Calculated properties

Lu$_2$In$_2$S in R$\bar{3}$m, using the Sc$_2$In$_2$S cell parameters
functional: PBEsol+SOC
density of electronic states g(E) within roughly 0.2 eV on either side of the Fermi level: 0.520 states/eV per atom